Simulation summary

Calculations on the (110) face of Pd₁₇In₄Se₄ (I4/m) with BEEF-vdW, on RPBE's structures yield an energy of adsorption E_ad of oxygen at the BEEF-vdW level of 1.45 eV, an OOH adsorption energy (BEEF-vdW) of 3.29 eV and a BEEF-vdW adsorption energy difference E_ads(O) − E_ads(OOH) of -1.84 eV.
With BEEF-vdW, on RPBE's structures, we obtain for the (111) face of Cr23C6-type Fe₂₃B₆ (Fm3̄m) an energy of adsorption E_ad of oxygen at the BEEF-vdW level of -0.97 eV.